First-principles data

| formula | space group | case | theory | result |
|---|---|---|---|---|
| B2 CoFe | Pm-3m | Ag substituting for Fe, 1 in 16 | PBEsol | near-Fermi-level density of states (DOS, window half-width ≈ 0.4 eV) 0.757 states/eV per atom; spin polarisation of the electronic states near the Fermi level -58.18 %; net spin magnetisation per cell 68.53 μB; largest local spin magnetic moment μ<sub>spin</sub> 2.764 μB |
| LaAu<sub>4</sub>ZnAl<sub>2</sub> intermetallic | R-3m, No. 166 | Al<sub>Au</sub><sup>0</sup> center (4-fold site), simulation box of 32 atoms | PBEsol | near-Fermi-level density of states (DOS, window half-width ≈ 0.4 eV) 0.395 states/eV per atom |
| MoSn<sub>2</sub> intermetallic | I4/mcm, No. 140 | - | r2SCAN-L | near-Fermi-level density of states (DOS, window half-width ≈ 0.4 eV) 0.476 states/eV per atom |
| AgCu<sub>2</sub>Al intermetallic | P4mm, No. 99 | - | BEEF-vdW | near-Fermi-level density of states (DOS, window half-width ≈ 0.4 eV) 0.262 states/eV per atom |
| Mo<sub>2</sub>CuAl<sub>9</sub> intermetallic | P312, No. 149 | - | r2SCAN+SOC | near-Fermi-level density of states (DOS, window half-width ≈ 0.4 eV) 0.456 states/eV per atom |
| Ta<sub>4</sub>Mo<sub>4</sub>Si<sub>4</sub>BC<sub>11</sub> | P3m1, No. 156 | - | HSE12s | near-Fermi-level density of states (DOS, window half-width ≈ 0.4 eV) 0.327 states/eV per atom |
| palladium germanide (Pd<sub>3</sub>Ge<sub>4</sub>) | R-3m, No. 166 | - | AM05 | near-Fermi-level density of states (DOS, window half-width ≈ 0.4 eV) 0.384 states/eV per atom |
| MnPd<sub>2</sub>Au intermetallic | P4/mmm, No. 123 | - | HSE06 | near-Fermi-level density of states (DOS, window half-width ≈ 0.4 eV) 0.252 states/eV per atom; spin polarisation of the electronic states near the Fermi level -4.38 %; largest local spin magnetic moment μ<sub>spin</sub> 4.523 μB |
| MgZrRh intermetallic | Pnma, No. 62 | - | HSE06 | near-Fermi-level density of states (DOS, window half-width ≈ 0.4 eV) 0.517 states/eV per atom |
| Pt<sub>4</sub>In intermetallic | C2/c, No. 15 | - | HSE06 | near-Fermi-level density of states (DOS, window half-width ≈ 0.4 eV) 0.460 states/eV per atom |
| SrMgRh<sub>4</sub> intermetallic | F-43m, No. 216 | V<sub>Rh</sub><sup>0</sup> center, simulation box of 24 atoms | mBEEF | near-Fermi-level density of states (DOS, window half-width ≈ 0.4 eV) 0.891 states/eV per atom |
| Sc<sub>5</sub>In<sub>2</sub>Al intermetallic | I4/mmm, No. 139 | V<sub>Sc</sub><sup>0</sup> center (next to 2 Al, 4 In and 6 Sc), simulation box of 32 atoms | vdW-DF2 | near-Fermi-level density of states (DOS, window half-width ≈ 0.4 eV) 1.210 states/eV per atom |
| zirconium molybdenum sulfide (ZrMo<sub>3</sub>S<sub>8</sub>) | Imm2, No. 44 | Cl<sub>S</sub> center (site 2 of 4), site fraction 1/16 | HSE06+D3(BJ) | near-Fermi-level density of states (DOS, window half-width ≈ 0.4 eV) 0.147 states/eV per atom |
| A15 Mo<sub>3</sub>Sn | Pm-3n, No. 223 | Si<sub>Sn</sub> center, site fraction 1/8 | PBEsol | near-Fermi-level density of states (DOS, window half-width ≈ 0.4 eV) 0.565 states/eV per atom |
| La2YGa6 | R-3m | - | PBEsol | near-Fermi-level density of states (DOS, window half-width ≈ 0.4 eV) 0.533 states/eV per atom; modulus of rigidity (Hill average) 56.14 GPa; E<sub>Hill</sub> 135.3 GPa; max. Γ phonon freq. (computed cell) 261.4 cm^-1; formation energy referenced to the P6/mmm phases of LaGa<sub>2</sub> and YGa<sub>2</sub> 8.737 meV atom⁻¹; polycrystalline Poisson's ratio ν (Hill average) 0.205 |
| titanium aluminum nitride (Ti<sub>6</sub>Al<sub>2</sub>N) | P-3m1, No. 164 | Ga<sub>Al</sub> center, site fraction 1/6 | LDA | near-Fermi-level density of states (DOS, window half-width ≈ 0.4 eV) 1.020 states/eV per atom |